{"compound": "hexagonal ZrMoN2", "space_group": "No. 187", "system": "carbon-for-nitrogen substitution, substituted fraction x = 1/18", "method": "GGA-PBE", "lattice constant a [Å]": 3.012, "lattice constant c [Å]": 5.628, "mean distance from the doped site to its 7 nearest neighbours [Å]": 2.279, "change in volume per atom [%]": 0.150}
{"compound": "monoclinic In2GaAl2Sb5", "space_group": "No. 8", "system": "cadmium-for-indium substitution, substituted fraction x = 1/6", "method": "r²SCAN", "lattice constant a [Å]": 7.698, "lattice constant b [Å]": 22.40, "lattice constant c [Å]": 4.444, "mean distance from the doped site to its 4 nearest neighbours [Å]": 2.787, "change in volume per atom [%]": -0.365}
{"compound": "rhombohedral PdCuSi2Ge2", "space_group": "No. 160", "system": "antimony-for-silicon substitution (10-fold site), substituted fraction x = 1/8", "method": "GGA-PBE", "substitution energy [eV]": 0.24}
{"compound": "rhombohedral Ga5PAs4 (11-20) surface", "space_group": "No. 160", "system": "t_film = 4.0 Å", "method": "WC", "remark": "doubtful: it includes the strain energy of another functional's geometry", "surface energy [J/m2]": 0.59}